DFT results

1. tetragonal ErW$_7$Ir$_2$ in P4/mmm: r2SCAN ΔE$_f$ -0.1 eV per atom
2. Nb3Bi2N in I4/mmm: r2SCAN ΔE$_f$ -0.4 eV per atom
3. tetragonal BaPdS in I4/mmm: r2SCAN ΔE$_f$ -1.3 eV per atom
4. orthorhombic SrCaTeSe in Pmmn: r²SCAN+rVV10 ΔE$_f$ -2.1 eV per atom
5. triclinic MgNbO$_3$ in P$\bar{1}$, no spin: r2SCAN ΔE$_f$ -2.8 eV per atom
6. monoclinic Ca$_3$PbS$_4$ in P2$_1$/m: r2SCAN ΔE$_f$ -2.0 eV per atom
7. tetragonal Ba$_2$ZnHfGeO$_3$ in P4/nmm: PBEsol ΔE$_f$ -2.3 eV per atom
8. trigonal Si$_3$O$_3$(PO$_4$)$_2$ in P$\bar{3}$c1: r²SCAN+rVV10 ΔE$_f$ -2.7 eV per atom
9. trigonal Ba$_2$AlTaO$_6$ (barium aluminum tantalate) in P$\bar{3}$m1: r2SCAN ΔE$_f$ -3.3 eV per atom
10. tetragonal ScZr$_2$V$_3$N$_3$ in P4/nmm: r2SCAN ΔE$_f$ -1.4 eV per atom
11. trigonal K$_2$Ni$_2$Ti$_2$O$_7$ in P$\bar{3}$1m: r²SCAN+U ΔE$_f$ -2.3 eV per atom
12. tetragonal MgAs$_2$O$_6$ in P4$_2$/mnm: HSE06 ΔE$_f$ -1.5 eV per atom